{"formula": "tetragonal NaTa2C2F", "sg": "P4/nmm", "xc": "DFT-r2SCAN", "average volume per atom [Å³/atom]": 11.6}
{"formula": "trigonal MgBr2(0001)/olivine-type Ca2GeO4(100) heterojunction", "xc": "r2SCAN+rVV10 with HSE06 band edges", "valence band offset of MgBr2 with respect to Ca2GeO4 [eV]": -2.16, "conduction band offset of MgBr2 with respect to Ca2GeO4 [eV]": -2.15}
{"formula": "tetragonal ErPt6Ga", "sg": "P4/mmm", "case": "(1 1 2) surface", "xc": "DFT-r2SCAN", "surface energy per unit area [J m-2]": 1.66}
{"formula": "cubic Ir(111)/hexagonal InN(0001)B, lattice match 2", "xc": "r2SCAN+rVV10", "d_min (film–substrate) [Å]": 2.07, "interface dipole Δ [eV]": 0.387}
{"formula": "Fm-3m SrCl2(110) on P42/nmc HfO2(100), fit 2", "xc": "r2SCAN+rVV10", "work of separation W_sep [J m-2]": 1.40, "d_min (film–substrate) [Å]": 2.48, "interface dipole Δ [eV]": -0.343}
{"formula": "P63mc GaN(11-20) on Pna21 CdP2(100)", "xc": "r2SCAN+rVV10", "work of separation W_sep [J m-2]": 0.982, "d_min (film–substrate) [Å]": 2.35, "interface dipole Δ [eV]": 0.501}
{"formula": "GaSb0.125As0.875/Ga0.4375In0.5625P, strained to GaAs (001)", "xc": "HSE06 + SOC", "conduction band offset of Ga0.4375In0.5625P with respect to GaSb0.125As0.875 [eV]": 0.138, "valence band offset of GaSb0.125As0.875 with respect to Ga0.4375In0.5625P [eV]": 0.640, "calculated band gap of GaSb0.125As0.875 [eV]": 1.06, "calculated band gap of Ga0.4375In0.5625P [eV]": 1.84}
{"formula": "Y(0001)/YF3(111) interface", "xc": "r2SCAN+rVV10 with HSE06 band edges", "n-type Schottky barrier height [eV]": 2.36}
{"formula": "In0.1875Ga0.8125As0.5625P0.4375/Al0.5625In0.4375P, strained to GaAs (001)", "xc": "HSE06 + SOC", "conduction band offset of Al0.5625In0.4375P with respect to In0.1875Ga0.8125As0.5625P0.4375 [eV]": 0.0199, "valence band offset of In0.1875Ga0.8125As0.5625P0.4375 with respect to Al0.5625In0.4375P [eV]": 0.634, "calculated band gap of In0.1875Ga0.8125As0.5625P0.4375 [eV]": 1.52, "calculated band gap of Al0.5625In0.4375P [eV]": 2.18}
{"formula": "cubic CsF(100)/cubic SrZrO3(100)", "xc": "r2SCAN+rVV10", "work of separation W_sep [J m-2]": 1.57, "d_min (film–substrate) [Å]": 2.22, "interface dipole Δ [eV]": -1.47}
{"formula": "fcc Cu(100)/cubic CaO(100)", "xc": "r2SCAN+rVV10", "remark": "this method failed a lab check: work of separation", "work of separation W_sep [J m-2]": 0.797}
{"formula": "P42/mnm SnO2(110) on F-43m AlP(110)", "xc": "r2SCAN+rVV10 with HSE06 band edges", "valence band offset of SnO2 with respect to AlP [eV]": -1.94, "conduction band offset of SnO2 with respect to AlP [eV]": -1.35}
{"formula": "fcc Pt(100)/hexagonal Si3N4(10-10), lattice match 3", "xc": "r2SCAN+rVV10", "remark": "this method failed a lab check: work of separation", "work of separation W_sep [J m-2]": 2.96}
{"formula": "R-3c LaAlO3(10-14) on R-3m KPrO2(10-14)", "xc": "r2SCAN+rVV10", "work of separation W_sep [J m-2]": 0.910, "d_min (film–substrate) [Å]": 2.33, "interface dipole Δ [eV]": 2.08}
{"formula": "Pt3Al on amorphous HfO2", "xc": "DFT-r2SCAN", "remark": "a learned potential made the glass; this method failed a lab check: effective work function on HfO₂", "effective metal work function [eV]": 4.76}
{"formula": "rhombohedral Pt3InSn", "sg": "R-3m", "case": "partner: GaN(10-10)", "xc": "DFT-PBEsol", "PBEsol work of adhesion W_ad with GaN(10−10) [J m-2]": 1.05}
{"formula": "Ga0.1875In0.8125As/AlSb0.3125As0.6875, strained to In0.375Ga0.625As (001)", "xc": "HSE06 + SOC", "conduction band offset of AlSb0.3125As0.6875 with respect to Ga0.1875In0.8125As [eV]": 0.897, "valence band offset of Ga0.1875In0.8125As with respect to AlSb0.3125As0.6875 [eV]": 0.263, "calculated band gap of Ga0.1875In0.8125As [eV]": 0.438, "calculated band gap of AlSb0.3125As0.6875 [eV]": 1.60}
{"formula": "monoclinic LuNbO4(110)/tetragonal SrO2(001) heterojunction", "xc": "r2SCAN+rVV10 with HSE06 band edges", "valence band offset of LuNbO4 with respect to SrO2 [eV]": -0.599, "conduction band offset of LuNbO4 with respect to SrO2 [eV]": -0.100}
{"formula": "Pt2Ge in contact with AlGaSb2(001)", "xc": "r2SCAN with HSE06 band edges", "remark": "this method failed a lab check: a barrier's change between two contacts on one III–V crystal; this method failed a lab check: a barrier's change between two nitrides or other such compounds on Si or Ge", "n-type Schottky barrier height [eV]": 0.535, "p-type Schottky barrier height [eV]": 0.313}
{"formula": "tetragonal ZrO2(100)/fergusonite PrNbO4(010) heterojunction", "xc": "r2SCAN+rVV10 with HSE06 band edges", "remark": "4f levels left out", "valence band offset of ZrO2 with respect to PrNbO4 [eV]": 0.795, "conduction band offset of ZrO2 with respect to PrNbO4 [eV]": 1.25}
{"formula": "orthorhombic SrCaGe(001)/monoclinic Nb2O5(100)", "xc": "r2SCAN+rVV10", "work of separation W_sep [J m-2]": 1.54, "d_min (film–substrate) [Å]": 2.28, "interface dipole Δ [eV]": -2.46}
{"formula": "D03 Fe3Si", "xc": "DFT-r2SCAN", "bulk modulus B_0 [GPa]": 176}
{"formula": "fcc Rh(110)/rock-salt MgO(100), lattice match 2", "xc": "r2SCAN+rVV10", "remark": "this method failed a lab check: work of separation", "work of separation W_sep [J m-2]": 1.21}
{"formula": "rock-salt LiF(100)/tetragonal Rb2CaH4(001)", "xc": "r2SCAN+rVV10", "work of separation W_sep [J m-2]": 0.241, "d_min (film–substrate) [Å]": 2.18, "interface dipole Δ [eV]": 0.455}
{"formula": "AuMo–amorphous Al2O3 interface", "xc": "DFT-r2SCAN", "remark": "a learned potential made the glass", "vacuum WF of the gate electrode with the dielectric removed [eV]": 4.57, "unrelaxed work of adhesion [J m-2]": 0.703}
{"formula": "rock-salt NaI(100)/cubic InSb(100), lattice match 2", "xc": "r2SCAN+rVV10", "work of separation W_sep [J m-2]": 0.401, "d_min (film–substrate) [Å]": 3.17, "interface dipole Δ [eV]": -0.688}
{"formula": "hexagonal WSe2(0001)/mullite-type Bi2Al4O9(100)", "xc": "r2SCAN+rVV10", "work of separation W_sep [J m-2]": 0.152, "d_min (film–substrate) [Å]": 3.51, "interface dipole Δ [eV]": -0.0895}
{"formula": "cubic AlAs(110)/monoclinic BaTi2O5(10-1) heterojunction", "xc": "r2SCAN+rVV10 with HSE06 band edges", "valence band offset of AlAs with respect to BaTi2O5 [eV]": 2.75, "conduction band offset of AlAs with respect to BaTi2O5 [eV]": 1.16}
{"formula": "1L-MoSeS/1L-PtSeTe", "xc": "r2SCAN+rVV10 with HSE06 band edges", "remark": "this method failed a lab check: barrier for holes", "valence band offset of PtSeTe with respect to MoSeS [eV]": 1.31}
{"formula": "NaSbO3/PbGe0.75Zr0.25O3, strained to LSAT (001)", "xc": "a dielectric-dependent hybrid + SOC", "valence band offset of NaSbO3 with respect to PbGe0.75Zr0.25O3 [eV]": -1.67, "calculated band gap of NaSbO3 [eV]": 3.63, "calculated band gap of PbGe0.75Zr0.25O3 [eV]": 3.28}
{"formula": "rock-salt NdSb(100)/cubic KCl(100)", "xc": "r2SCAN+rVV10", "remark": "this method failed a lab check: work of separation", "work of separation W_sep [J m-2]": 0.608}
{"formula": "ScZrTaOs3", "sg": "P4mm", "xc": "DFT-r2SCAN", "theoretical density [g cm⁻³]": 14.74, "formation energy with respect to competing phases [meV atom⁻¹]": 39, "cohesive energy of the solid [eV atom⁻¹]": 7.53, "DOS at the Fermi level [per eV per atom]": 0.19}